Computed values

According to r2SCAN, VPd<sub>6</sub>Ga intermetallic (space group P4/mmm, No. 123) has a max. atomic-sphere spin moment m<sub>s</sub> of 1.58 μB.

At the r2SCAN level, antiperovskite Fe3AgN shows a number of 3d electrons per iron atom in filled states of 6.6, a normalized first moment of the occupied Fe 3d projected density of states about E<sub>F</sub> of -2.97 eV, a number of 4d electrons per silver atom in filled states of 9.8, a normalized first moment of the occupied Ag 4d projected density of states about E<sub>F</sub> of -5.51 eV, a number of 2p electrons per nitrogen atom in filled states of 4.4 and a normalized first moment of the occupied N 2p projected density of states about E<sub>F</sub> of -6.55 eV.

At the r2SCAN+rVV10 level, potassium bromide (K<sub>6</sub>Br<sub>5</sub>) (space group C2/m, No. 12) shows an average K Bader charge of 0.81 e and an average Br Bader charge of -0.86 e.

At the r2SCAN shifted to the HSE06 gap level, MgSnP<sub>2</sub>O<sub>7</sub> (space group P-1, No. 2) shows a photon energy at which the direct absorption coefficient reaches 1 μm⁻¹ of 4.53 eV, a calculated energy difference ΔE (absorption onset minus band gap) of 0.06 eV, a photon energy at which the direct absorption coefficient reaches 10 μm⁻¹ of 4.55 eV, a direct absorption coefficient at 589 nm of 0.00 per μm and a maximum theoretical PV efficiency for a 0.5-micrometer-thick absorber (direct absorption only) of 0.0 %.